{"compound": "Al5AgS8", "space_group": "F-43m, cubic", "method": "DFT-PBE", "atomic volume [Å^3/atom]": 18.9}
{"compound": "GeSnO4", "space_group": "Pmn2_1, orthorhombic", "method": "MACE-MPA-0 (machine-learned potential)", "atomic volume [Å^3/atom]": 11.1}
{"compound": "Bi2Y2Se3Te3", "space_group": "Cm, monoclinic", "system": "-3% biaxial strain in the (100) plane", "method": "r2SCAN+D3(BJ)", "atomic volume [Å^3/atom]": 30.2}
{"compound": "BiTiLa2O6", "space_group": "P4/mmm, tetragonal", "method": "WC", "atomic volume [Å^3/atom]": 14.7}